r²SCAN run on Mg2Ir2Si3 in No. 12, 193Ir Mössbauer parameters finished: quadrupole splitting (Ir) = -1.74 mm/s, field gradient Vzz (Ir) = -10.6 ×10²¹ V/m², field gradient's asymmetry (Ir) = 0.62